First-principles data

| Formula | System | Method | Remark | Nearest-neighbour W–O distance, charge state -1 [Å] | W displacement from the ideal lattice site, charge state -1 [Å] |
|---|---|---|---|---|---|
| MgAl₂O₄ spinel | substitutional W on the Mg site (W_Mg) | r2SCAN | this charge state isn't settled | 1.93 | 0.44 |